r2SCAN+U gives the (100) surface of KNiPO4·H2O (Pmn21) (ending in O over H, from the bulk band edges) an ionization potential of 6.37 eV. HSE06 gives the (001) surface of BeAlSiO4(OH) (P21/c) (ending in H over half a plane of O, BeO (out of BeSiO2), half a plane of Al, SiO (out of BeSiO2), half a plane of O, O and H, from the bulk band edges) an ionization potential of 7.78 eV. r2SCAN+U predicts that a MnVSbO6(010) slab (Pbcn, #60) (2 O termination above Mn, from the bulk band edges) has an ionization potential of 5.68 eV. r2SCAN predicts that a CuAuGa2O4(11-20) slab (P-6m2, #187) (CuAuGa2O4 termination above CuAuGa2O4, from the bulk band edges) has an ionization potential of 4.76 eV. r2SCAN gives a half-Heusler YAuSn(311) slab (half a layer of Au termination above Sn, from the bulk band edges) an ionization potential of 4.02 eV. r2SCAN+U gives a monoclinic KCrF3(021) slab (2 F termination above F, from the bulk band edges) an ionization potential of 4.33 eV. HSE06 gives an ordered CdTe0.875Se0.125(100) slab (F-43m, #216) (half a layer of Cd termination above Te3Se, from the bulk band edges) an ionization potential of 5.55 eV. HSE06 predicts that an ordered Ga1.5Al0.5O3(011) slab (P-1, #2) (Ga termination above O, from the bulk band edges) has an ionization potential of 9.06 eV. HSE06 predicts that the (001) surface of (H3O)2ZrF6 (C2/c) (ending in H over F (out of HF), half a plane of O, H (out of HF) and H, from the bulk band edges) has an ionization potential of 10.81 eV. HSE06 predicts that the (10-10) surface of hexagonal WSi2 (P6222) (ending in half a plane of Si over Si, from the bulk band edges) has an ionization potential of 4.23 eV. r2SCAN predicts that the (0001) surface of calcite CaCO3 (R-3c) (ending in half a plane of Ca over CO3, from the bulk band edges) has an ionization potential of 5.79 eV. HSE06 gives the (011) surface of C28H28Br2Cd2N4O10 (P-1) (ending in H over H and H, from the bulk band edges) an ionization potential of 6.19 eV. HSE06 gives an AuP10(011) slab (P-1, #2) (P termination above 3 P, from the bulk band edges) an ionization potential of 5.25 eV. HSE06 predicts that a BaTeS3(011) slab (Pnma, #62) (half a layer of Te termination above S, from the bulk band edges) has an ionization potential of 5.87 eV. r2SCAN+rVV10 predicts that a Sn2O3(20-1) slab (C2/m, #12) (Sn termination above O, from the bulk band edges) has an ionization potential of 5.28 eV. r2SCAN+rVV10 gives the (101) surface of Cd2Zn2TeSe3 (C2) (ending in ZnSe over Cd2TeSe, from the bulk band edges) an ionization potential of 5.79 eV.